DFT results

| compound | symmetry | system | theory | work function [eV] |
|---|---|---|---|---|
| Zr3ZnO | Cmcm | (110) surface, 9.7 Å film | HSE03 | 3.40 |